First-principles data

At the r2SCAN level, Ba2 Y1 Zn6 (P6/mmm) shows an electric field gradient V_zz at Zn of 6.26 ×10²¹ V/m², an asymmetry parameter η of the Zn EFG tensor of 0.11, a magnitude of C_Q(Zn) of 18.5 MHz and a highest Zn NQR frequency of 5.52 MHz.
At the r²SCAN+rVV10 level, C11H16N2O3 (P-1) shows a V/N of 8 A^3/atom.
At the r2SCAN level, C1 Co1 Zr1 (P-62m) shows an average Bader volume per Zr atom of 11.6 Å^3, an average Bader volume per Co atom of 11.2 Å^3 and an average Bader volume per C atom of 11.5 Å^3.
According to r2SCAN, Au1 Ca4 Mg3 (P4/mmm) has an elastic modulus c11 of 50.2 GPa, an elastic modulus c12 of 20.1 GPa, an elastic modulus c13 of 26.9 GPa, an elastic modulus c33 of 32.2 GPa, an elastic modulus c44 of 28.4 GPa and an elastic modulus c66 of 13.8 GPa.
At the r²SCAN with spin–orbit coupling level, Bi2 O6 Sr1 Te1 (R3) shows a valence-band spin splitting of 6 meV, a valence-band spin-splitting strength α_v of 0.13 eV Å and a conduction-electron spin splitting of 660 meV.
According to r2SCAN, Co2 Cr1 Ga1 (P4/mmm) has an imaginary part of the interband dielectric function at 3 eV of 23 and an imaginary part of the interband dielectric function at 5 eV of 7.5.
According to r2SCAN, Al5 Cu4 Pd1 (P4/mmm) has an imaginary part of the interband dielectric function at 0.5 eV of 53, an imaginary part of the interband dielectric function at 0.75 eV of 55, an imaginary part of the interband dielectric function at 1 eV of 37, an imaginary part of the interband dielectric function at 1.25 eV of 36, an imaginary part of the interband dielectric function at 1.5 eV of 34 and an imaginary part of the interband dielectric function at 2 eV of 28.
According to r²SCAN+U, double perovskite Mn2FeSbO6 has an effective hole mass along a direction 13° from the a axis of 7.2 m₀, a hole eff. mass (13° from ab-plane normal) of 15 m₀ and a hole effective mass along the b axis of 16 m₀.
At the r²SCAN+rVV10 level, Ba2Au2Bi3 (C2/m) shows a g(E_F) of 0.31 per eV per atom.
At the r2SCAN level, Ca2 Ga1 Mn1 Se5 (Cmc21) shows a centroid of the occupied Se 4p PDOS (E_F = 0) of -2.65 eV.
According to r2SCAN, Pt1 Sr1 Zn2 (R-3m) has an imaginary part of the interband dielectric function at 3 eV of 6.5 and an imaginary part of the interband dielectric function at 5 eV of 4.4.
According to HSE06, KScS2 (P63/mmc) has a calculated smallest direct gap of 3.70 eV and a calculated SOC-corrected band gap of 2.82 eV.